DFT results

When the (110) face of tetragonal SrNdCrO₄ (I4mm) is calculated with the study of adsorption in HSE06 (starting from r2SCAN's structures), the HSE06 adsorption energy of OH is -0.56 eV.